PBEsol gives ScMnFe2C (space group P4/mmm) an average distance between Fe and its 2 nearest neighbours of 1.912 angstrom.